DFT-r2SCAN run on Ba3ZnON2 [P4/mmm] finished: electron DOS effective mass = 1.1 m₀, Nc at room temperature = 3e+19 cm^-3, gap to the next-higher conduction band = 0.00 eV, effective mass (holes) = 0.91 m₀, valence band DOS mass = 2.4 m₀, effective density of states for holes at room temperature = 9.5e+19 cm^-3
DFT-r2SCAN run on CaMgS2 [Cmcm] finished: electron DOS effective mass = 1.0 m₀, Nc at room temperature = 2.7e+19 cm^-3, gap to the next-higher conduction band = 0.28 eV, effective mass (holes) = 0.76 m₀, valence band DOS mass = 0.94 m₀, effective density of states for holes at room temperature = 2.3e+19 cm^-3
DFT-r2SCAN run on M-neodymium niobate finished: electron DOS effective mass = 1.7 m₀, Nc at room temperature = 5.5e+19 cm^-3, gap to the next-higher conduction band = 0.10 eV, effective mass (holes) = 2.2 m₀, valence band DOS mass = 2.9 m₀, effective density of states for holes at room temperature = 1.3e+20 cm^-3
DFT-r2SCAN run on RbCdClF2 [P4mm] finished: electron DOS effective mass = 0.45 m₀, Nc at room temperature = 7.6e+18 cm^-3, gap to the next-higher conduction band = 3.97 eV, effective mass (holes) = 5.4 m₀, valence band DOS mass = 15 m₀, effective density of states for holes at room temperature = 1.4e+21 cm^-3